Task: estimate the rev-vdW-DF2 result for Mo(NtBu)2(NMe2)2 adsorbed on bare Cu(111) (coverage 0.67 per nm², intact).
Answer: shortest N(adsorbate)-Cu(surface) bond length 2.13 Å